Computed values

RPBE//r²SCAN+rVV10 gives diethyl sulfide adsorbed on clean (111) facet of Cu (lateral cell area: 0.88 nm²) (remark: not checked against measurements) a molecular adsorption energy (negative if bound) of 0.17 eV.